Calculated properties

the reaction Rh(acac)(CO)2* → Rh(CH3C(O)CHC(CH2)O)(CO)2* + H* on Rh(211) precovered with 11.2 H per nm², 1.78 nm² cell, acac: acetylacetonate | RPBE//rev-vdW-DF2 (remark: the barrier may be too high, as the path starts above the reactants' lowest state) | activation energy (E<sub>a</sub>) relative to the adsorbed reactant state 1.09 eV | transition-state energy relative to the gas-phase reactant 0.74 eV | transition-state destabilization relative to the clean surface, both energies referenced to the gas (positive = less stable) 1.59 eV